DFT results

crystal & symmetry & system & functional & remark & result \\
\hline
(100)-oriented tetragonal PdV2 surface & P4/nmm & film 5.9 angstroms in thickness & r2SCAN+D3(BJ) & doubtful: it includes the strain energy of another functional's geometry & E_surf 2.70 J m⁻² \\
Ni3Fe & P63/mmc & (0001) surface, 6.0 Å film & HSE06 & doubtful: the run may have ended in a false, metastable or unconverged electronic or spin state & net magnetic moment μ 1.37 μB/atom \\
hexagonal In3Hf10Sb3 & P-62m & Ga_In defect, 1 of 6 replaced & SCAN+rVV10 & - & electronic DOS in a window of about ±0.4 eV centered on the Fermi energy 0.586 states/eV per atom \\
reidite (zirconium(IV) silicate) & I41/a & Fe_Zr defect, 1 of 8 replaced & r2SCAN & - & lattice parameter a 4.725 Å; length of lattice vector c 10.54 Å; mean distance between the dopant and its 8 nearest neighbours 2.199 Å; volume change per atom -0.486 % \\
rhombohedral Al5GaInP7 & R3m & neutral V_Al defect (site 4 of 5), cell size N_atoms = 42 & r2SCAN & doubtful: the moment doesn't fit the electron count, so bands are partly filled on this k-mesh & total magnetization of the cell 2.777 μ_B; highest spin moment of any atom 0.294 μ_B \\
orthorhombic Zn7Se6Te & Imm2 & neutral V_Se defect (site 3 of 3), cell size N_atoms = 28 & HISS+SOC & - & calculated largest energy gap near the Fermi level 2.224 eV; calculated occupied-unoccupied gap 2.224 eV \\
(001)-oriented tetragonal Pt4BaSi4 surface & I4/m & film 6.9 angstroms in thickness & optB88-vdW & doubtful: it includes the strain energy of another functional's geometry & E_surf 1.14 J m⁻² \\
monoclinic ordered PbSe0.5Te0.5 & C2/m & neutral V_Se defect (site 1 of 2), 36 atoms per supercell, pure elements as reference & PET-OMat-S (machine-learned potential) & - & defect formation enthalpy ΔH_f 2.09 eV \\
cubic CmO2 & Fm-3m & - & LDA+U & - & highest spin moment of any atom 6.060 μ_B \\
CrMn2Ni & P4/mmm & (110) surface, 8.2 Å film & PBEsol+DMFT & - & largest long-lived d-shell local moment in the paramagnetic state 3.314 μ_B; largest equal-time local magnetic moment of any d shell 3.531 μ_B \\
Mg2FeCu7In2 & Cmm2 & close pair & N12 & doubtful: it includes the strain energy of another functional's geometry & pair binding energy (negative = bound) -0.310 eV \\
(010)-oriented orthorhombic Ag5IrCa6 surface & Cmmm & film 7.6 angstroms in thickness & HSE06 & - & calculated band gap E_g 0.00 eV \\
(100)-oriented tetragonal PtIrYSi2 surface & P4/nmm & film 4.1 angstroms in thickness & HSE12 & doubtful: it includes the strain energy of another functional's geometry & E_surf 1.97 J m⁻² \\
MgScPt & P31m & Pd substituting for Pt (next to 6 Mg and 3 Sc), 1 in 18 & r2SCAN & - & electronic DOS in a window of about ±0.4 eV centered on the Fermi energy 0.717 states/eV per atom \\
(001)-oriented monoclinic Cu2Co surface & P2/m & film 18.5 angstroms in thickness & optB88-vdW & - & electronic DOS in a window of about ±0.2 eV centered on the Fermi energy 0.963 states/eV per atom; degree of spin polarisation around E_F -65.34 %; highest spin moment of any atom 1.555 μ_B \\
cubic CdCu4Yb & F-43m & - & PBEsol & doubtful & electronic DOS in a window of about ±0.4 eV centered on the Fermi energy 0.481 states/eV per atom \\
monoclinic Pb2GeTe3 & C2/m & - & OFR2 & - & V/N 31.0 A^3/atom \\
fcc palladium & - & Pt_Pd defect, 1 of 27 replaced & LAK & - & electronic DOS in a window of about ±0.4 eV centered on the Fermi energy 1.731 states/eV per atom \\
(110)-oriented tetragonal PdLiH surface & P4/mmm & film 21.4 angstroms in thickness & r2SCAN+SOC & - & electronic DOS in a window of about ±0.2 eV centered on the Fermi energy 0.130 states/eV per atom \\
Ca2IrRhZn4 & Amm2 & - & HSEsol+SOC & - & electronic DOS in a window of about ±0.4 eV centered on the Fermi energy 0.355 states/eV per atom \\
orthorhombic Sn5Sr3 & Cmcm & - & HISS & - & electronic DOS in a window of about ±0.4 eV centered on the Fermi energy 0.340 states/eV per atom \\
(110)-oriented orthorhombic AlCe surface & Cmcm & film 20.2 angstroms in thickness & PBEsol & - & electronic DOS in a window of about ±0.2 eV centered on the Fermi energy 2.809 states/eV per atom; degree of spin polarisation around E_F 52.65 %; highest spin moment of any atom 0.931 μ_B \\
(010)-oriented monoclinic Cd5S2Se2Te surface & Cm & film 8.6 angstroms in thickness & SCAN+rVV10 & - & CBM depth below vacuum 4.17 eV \\
(100)-oriented monoclinic Ga3PAs2 surface & C2 & film 5.9 angstroms in thickness & PBEsol & - & E_vac − E_VBM 5.09 eV \\
CoNi3Cu10 & C2 & - & MACE-MPA-0 (machine-learned potential) & - & shear modulus (VRH average) 56.41 GPa; E_Hill 149.7 GPa; maximum zone-centre vibrational frequency of the computational cell 249.2 cm^-1; energy relative to the composition-weighted average of Co2Cu5 and Ni2Cu5 in their Immm forms 5.281 meV per atom; ν_H 0.327; polycrystalline longitudinal elastic wave velocity v_l 4.982 km/s \\
monoclinic Rb5H3Cl2 & C2/m & - & r2SCAN+D4 & doubtful & hole eff. mass (directional harmonic avg.) 3.413 m_e \\
Zr2AuAg & P4mm & - & r2SCAN & - & lattice parameter a 3.512 Å; length of lattice vector c 6.466 Å; ρ_calc 10.15 g/cm³; average nearest-neighbour interatomic distance 2.903 Å; shortest interatomic distance d_min 2.885 Å \\
Ti3W5 & C2/m & neutral W vacancy (next to 2 Ti and 6 W), 24-atom cell, W-rich & r2SCAN & - & defect formation enthalpy ΔH_f 3.65 eV \\
K2HgSnSe4 & I-42m & Au substituting for Hg, 1 in 4 & PET-OMat-S (machine-learned potential) & - & ΔE_sub 1.01 eV \\
trigonal In6N3PAs2 & P31m & - & LDA & - & electronic DOS in a window of about ±0.4 eV centered on the Fermi energy 0.152 states/eV per atom \\
hexagonal gallium monotelluride & P63/mmc & Be_Ga defect, 1 of 16 replaced & r2SCAN+D3(BJ) & - & ΔE_sub 0.78 eV \\
cubic RuNbTa2 & Fm-3m & - & HSE06 & - & electronic DOS in a window of about ±0.4 eV centered on the Fermi energy 0.585 states/eV per atom \\